Computed values

compound, symmetry, case, functional, remark, result
hafnium monoboride(001) slab, Cmcm, 11.2 Å thin film, r²SCAN, -, specific surface energy 2.82 J/m²
Co3Fe4NiPt4, Imm2, -, MACE-MPA-0 (machine-learned potential), -, cell volume per atom 13.1 Å³/atom
Ba3La4O9, R3, -, SevenNet-l3i5 (machine-learned potential), -, formation enthalpy -3.07 eV/atom
AsCNbZr(11-20) slab, P-3m1, 6.7 Å thin film, GGA-PBEsol, -, electronic DOS in a window of about ±0.2 eV centered on the Fermi energy 0.444 states/eV per atom
tribarium silicate, I4/mcm, "Mo replacing Si (MoSi), 1 out of 4", HSE, -, ΔE_sub 5.48 eV
Mo2Nb4W3(10-10) slab, P-3m1, 15.6 Å thin film, HSE12s, -, electronic DOS in a window of about ±0.2 eV centered on the Fermi energy 0.644 states/eV per atom
ordered Hf0.25Zr0.5Ti0.25S2, P1, "Br replacing S (BrS) (site 8 of 8), 1 out of 16", rVV10, doubtful: it relaxed to a cell whose proportions differ from the given one's by over 8%, ΔE_sub 0.11 eV
Ag2GeS3(100) slab, Imm2, 5.7 Å thin film, HSE, -, average nearest-neighbor distance ⟨dNN⟩ 2.277 Å; slab thickness d between the centres of the outermost atoms 4.514 Å; shortest interatomic distance 2.107 Å
Au5Ta, Amm2, "Mo replacing Ta (MoTa), 1 out of 6", HSE, -, electronic DOS in a window of about ±0.4 eV centered on the Fermi energy 0.408 states/eV per atom
BaScTe3(001) slab, C2/m, 8.1 Å thin film, HSE, -, electron affinity 4.19 eV
BiMg5Rh6, -, "thin (010)-oriented layer, film thickness ~13 Å, {110}-oriented with respect to the parent cubic axes, Zn in place of the outermost Mg", HSEsol, -, work function φ 4.72 eV
Ca6O8Ta, I4/mmm, "F replacing O (FO) (6-fold site), 1 out of 16", GGA-PBEsol, -, electronic DOS in a window of about ±0.4 eV centered on the Fermi energy 0.322 states/eV per atom
La2Y3ScTe6, P-1, "neutral La vacancy, 36-atom cell", HSE, -, electronic DOS in a window of about ±0.4 eV centered on the Fermi energy 0.509 states/eV per atom
Ag3Pt(11-20) slab, R-3m, 7.0 Å thin film, WC, -, calculated band gap 0.00 eV
KCNSe, P21/c, -, r²SCAN, -, "calculated direct gap Eg,dir 4.319 eV"
AgRh4Sn3Sr2, P-4m2, -, r²SCAN, -, lattice constant a 4.466 Å; c-axis lattice parameter 10.92 Å
Ag3Au4Pd(100) slab, I4/mmm, 8.1 Å thin film, vdW-DF-cx, -, work function φ 4.77 eV
Al8As7Cd2PS2, Pm, -, GGA-PBEsol, -, mh* (harmonic average over directions) 0.291 m0; median optical transition energy 4.420 eV; alloy formation enthalpy from the R3m parent compounds CdAl4P4S and CdAl4As4S 1.462 meV atom⁻¹
ordered Sc2Mg0.25Zn0.75Ga, Pm-3m, -, r2SCAN-L, -, calculated band gap 0.00 eV
ilmenite magnesium titanate, -, "Fe replacing Mg (FeMg), 1 out of 8", r²SCAN, -, total spin moment per cell 4 Bohr magnetons; maximum spin magnetic moment on a single atom 3.565 Bohr magnetons
Cu3Au2Sn, C2, -, HISS, doubtful, alloy formation enthalpy from the R32 parent compounds Au5Sn and Cu5Sn -38.67 meV atom⁻¹
GeScTb, -, "thin (001)-oriented layer, roughly 8 Å in thickness, outermost Tb sites occupied by Lu", HSE, -, calculated band gap 0.00 eV
Ga7Te10, R32, "Co replacing Te (CoTe) (site 2 of 5), 1 out of 20", r²SCAN, -, total spin moment per cell 1 Bohr magnetons; maximum spin magnetic moment on a single atom 1.264 Bohr magnetons
K2O6RuTa, Fm-3m, "Ti replacing Ta (TiTa), 1 out of 4", LDA, not the ground state; doubtful, electronic DOS in a window of about ±0.4 eV centered on the Fermi energy 0.445 states/eV per atom; spin polarisation of the electronic states near the Fermi level 10.47 %; total spin moment per cell 4.162 Bohr magnetons; maximum spin magnetic moment on a single atom 0.726 Bohr magnetons
MnFeCo5, P2/m, -, SOGGA, doubtful, electronic DOS in a window of about ±0.4 eV centered on the Fermi energy 1.308 states/eV per atom; spin polarisation of the electronic states near the Fermi level -34.49 %; maximum spin magnetic moment on a single atom 1.616 Bohr magnetons
ordered InAl0.5Ga0.5O3, Cm, -, r2SCAN+D3(BJ), -, electron effective mass m* 0.28 m0
CrRh3, Pm-3m, -, OFR2, -, cell volume per atom 13.2 Å³/atom
S4Ti5, I4/m, -, r²SCAN, -, lattice constant a 9.381 Å; c-axis lattice parameter 3.364 Å; density ρ 4.123 g/cm^3; average nearest-neighbor distance ⟨dNN⟩ 2.473 Å; shortest interatomic distance 2.465 Å
Ca2O6PbSn(010) slab, P2_1/c, 11.6 Å thin film, HSEsol, -, "calculated direct gap Eg,dir 2.325 eV"
AuTe4Y5(001) slab, I4/m, 12.1 Å thin film, HSE, -, work function φ 3.26 eV
MgRh2Si, Cmcm, "neutral missing Mg atom (VMg), 24-atom cell, μi = μi(pure element)", PET-OMAD-S (machine-learned potential), -, formation energy E_f 2.60 eV
CaZnSbH, R-3m, -, r²SCAN, -, formation enthalpy -0.64 eV/atom